Calculated properties

CsCe(CO3)2 [C2/c, No. 15] by r²SCAN+rVV10 (remark: the magnetic order is undecided) -> net moment 0.1 μB/atom
SrCrSnAs2 [C2/m, No. 12] by r2SCAN (remark: the magnetic order is undecided) -> net moment 0.2 μB/atom
Nb3SbS6 [P-1, No. 2] by r²SCAN+rVV10 (remark: the magnetic order is undecided) -> net moment 0.0 μB/atom
tetragonal CoSe [P4/nmm] by r²SCAN+rVV10 -> net moment 0.0 μB/atom